According to a learned potential, Reuss's bound at 300 K, on a structure that the potential relaxed and DFT didn't, tetragonal lutetium bismuth oxide (Lu2BiO2) in No. 139 has a Reuss bulk modulus at 300 K from a machine-learning interatomic potential of 77.3 GPa.